PET-OMat-S (machine-learned potential) run on Ge6Si3C in Cm finished: cell volume per atom = 20 Å3/atom